1. HfO2, neutral O vacancy (on the site with bonds of Hf 2.04, Hf 2.05, Hf 2.14 Å), monoclinic, q = 0: DFT-HSE06 (remark: this method missed its lab check) defect formation energy (reference: ½ O2, isolated molecule) 6.57 eV